amorphous SiO₂ bearing 4.1 OH groups per square nanometer, F atom (in F5W; bonded to W; one of 5 alike) of reacted WF6 (split into F5W (on O) and F (on Si)), at a coverage of 0.69/nm² by r2SCAN+rVV10 (remark: one small patch, and a learned potential made the glass; the surface is metastable, as it has a lower form; other products may be lower) => F–W bond length 1.84 Å, Δz above the uppermost heavy atom of the adsorbate-free surface 2.0 Å
bare W(110), F atom (bonded to W of the surface) of reacted hexafluorobutadiene (split into 3 × F (on W) and C4F3 (on W)), coverage 0.88 per nm² by r2SCAN+rVV10 (remark: other products may be lower) => r(F_ads–W_surf) 1.87 Å, Δz above the uppermost heavy atom of the adsorbate-free surface 2.1 Å
clean RuAl(110), F atom (bonded to W, and to Ru of the surface) of intact adsorbed WF6, at a coverage of 1.00/nm² by r2SCAN+rVV10 (remark: partly dissociated, with a bond stretched by over 18%; at best metastable, as a reacted form is lower) => F–W bond length 1.93 Å, r(F_ads–Ru_surf) 2.28 Å, Δz above the uppermost heavy atom of the adsorbate-free surface 2.3 Å
β-Si₃N₄(0001) termination carrying 6.0 NH₂ + 6.0 NH per nm², F atom (in F4H2NW; bonded to W; accepting an H bond from N; one of 3 alike) of the adsorbed product of the step N-WF5* + NH3 → N-WF4(NH2)* + HF (earlier: WF6 binds at N-H and loses F as HF), at a coverage of 0.67/nm² by r2SCAN+rVV10 (remark: the product may have lower forms) => F–W bond length 1.91 Å, H-to-acceptor distance in the hydrogen bond received from nitrogen 2.17 Å, Δz above the uppermost heavy atom of the adsorbate-free surface 1.6 Å